DFT results

We ran DFT (PBEsol) on Pb2Sn2TeSSe2 (P4/mmm) (+1.5% biaxial strain in the (100) plane, other dimensions held) and found that its strain energy per atom is 4.593 meV atom⁻¹ and its average in-plane stress (tensile positive) is 1.677 GPa.
We ran SevenNet-0 (machine-learned potential) on RbSO₂F (P2₁/m, No. 11) ((001) biaxial strain, ε = -1%) and found that its strain energy per atom is 0.432 meV atom⁻¹ and its average in-plane stress (tensile positive) is -0.331 GPa.
When Zn₃MgO₄ (I4̄2m, No. 121) (ε_biax = +1.5% in the (100) plane, all other strains zero) is calculated with PET-OMat-S (machine-learned potential), the strain energy per atom is 4.452 meV atom⁻¹ and the average in-plane stress (tensile positive) is 3.720 GPa.
When Mo₅W₃ (C2/m, No. 12) (strained +6.75% in shear between [001] and [010]) is calculated with PET-OMAD-S (machine-learned potential), the strain energy per atom is 24.72 meV atom⁻¹ and the τ_shear is 7.633 GPa.
When NbTaLi₂O₆ (R3̄, No. 148) ((0001) biaxial strain, ε = +3.6%) is calculated with MACE-MPA-0 (machine-learned potential), the strain energy per atom is 20.42 meV atom⁻¹ and the average in-plane stress (tensile positive) is 7.739 GPa.
When SiO₂ (C222₁, No. 20) (+1% [001] uniaxial strain) is calculated with DFT (r2SCAN), the strain energy per atom is 0.062 meV atom⁻¹ and the applied uniaxial stress (σ > 0 for tension) is 0.497 GPa.
We ran DFT (PBEsol) on a 2D form of Sb₂Te₃ (uniaxial Δa/a_0 = +1.6% at fixed transverse dimensions, with a the shortest lattice vector) and found that its strain energy per atom is 1.282 meV atom⁻¹ and its in-plane uniaxial stress (+ tensile, − compressive) is 0.978 N/m.
We ran DFT-LDA on AlGaP2 (P-4m2) (-0.75% uniaxial strain along [110]) and found that its strain energy per atom is 0.323 meV atom⁻¹ and its applied uniaxial stress (σ > 0 for tension) is -0.687 GPa.
We ran MACE-MPA-0 (machine-learned potential) on Ni₃Co (I4/mmm, No. 139) (+1% [001] uniaxial strain) and found that its strain energy per atom is 0.679 meV atom⁻¹ and its applied uniaxial stress (σ > 0 for tension) is 2.006 GPa.
We ran CHGNet 0.3.0 (machine-learned potential) on tetragonal CrB (uniaxial ε_[100] = -1.5%, ε_⊥ = 0) and found that its strain energy per atom is 2.307 meV atom⁻¹ and its applied uniaxial stress (σ > 0 for tension) is -5.512 GPa.
When MoWN₂ (P3̄m1, No. 164) (ε_biax = +2% in the (101̄0) plane, all other strains zero) is calculated with MACE-MPA-0 (machine-learned potential), the strain energy per atom is 24.55 meV atom⁻¹ and the average in-plane stress (tensile positive) is 18.51 GPa.
When Ta₂O₅ (Pmmn, No. 59) ((001) biaxial strain, ε = +1.2%) is calculated with SevenNet-0 (machine-learned potential), the strain energy per atom is 6.535 meV atom⁻¹ and the average in-plane stress (tensile positive) is 6.007 GPa.